Computed values

Within HISS, a (101)-oriented CaAuBi<sub>2</sub> surface in #129 (12.6 Å thick layer) is found to have an average DOS within approximately ±0.2 eV of the Fermi level of 0.304 states/eV per atom.